Computed values

Task: estimate the PBEsol ΔSCF on r2SCAN+rVV10 geometries result for a surface Ga atom (bonded to 3 O, and to O of the adsorbate; 0.2 Å below the adsorbate-free surface's top heavy atom) beside reacted MoO2Cl2 (split into ClMoO2 (on Ga and O) and Cl (on Ga)) on β-Ga2O3 (010) surface without adsorbates (θ = 0.73 nm⁻²) (remark: its lab check passed, but had no case like this; the surface is metastable, as it has a lower form; other products may be lower).
Answer: core-level Ga 2p3/2 binding-energy shift (relative to the substrate's own line) -0.09 eV

Task: estimate the PBEsol ΔSCF on r2SCAN+rVV10 geometries result for a Ga atom (in C2H6Ga; bonded to 2 C, and to 2 N of the surface) of the adsorbed product of the step N-H* + GaMe3 → N-GaMe2* + CH4 on GaN(10-10) with one NH2 on each surface Ga atom and one H on each surface N atom (θ = 1.01 nm⁻²) (remark: not checked against measurements; the product may have lower forms).
Answer: core-level Ga 2p3/2 binding-energy shift (relative to Ga bonded to 3 C in gaseous GaMe3) -2.27 eV

Q: What does PBEsol ΔSCF on r2SCAN+rVV10 geometries give for a surface Ga atom (bonded to 4 O, and to O of the adsorbate; 1.1 Å below the adsorbate-free surface's top heavy atom) beside the adsorbed product of the step O-TiCl3* + H2O → O-TiCl2(OH)* + HCl (earlier: TiCl4 binds at O-H and loses Cl as HCl) on amorphous InGaZnO4 surface at a coverage of 6.9 OH per nm² (θ = 0.86 nm⁻²) (remark: its lab check passed, but had no case like this; one small patch, and a learned potential made the glass; the surface is metastable, as it has a lower form; the product may have lower forms)?
A: The core-level Ga 2p3/2 binding-energy shift (relative to the substrate's own line) is 0.40 eV.